- amorphous SiO2/amorphous InGaZnO4 heterostructure, In atom (bonded to 5 O at 2.09 to 2.17 Å and 1 F at 2.21 Å; bonded to the added F; 4.4 Å into the amorphous InGaZnO4 from the interface) at an O vacancy with added H and F (charge +2; 2.9 Å into the amorphous InGaZnO4 from the interface) in a stack: HSE (remark: one small model of the interface; includes a wider rearrangement of the stack) intrinsic-atomic-orbital (IAO) charge of In (ground state) 1.24 e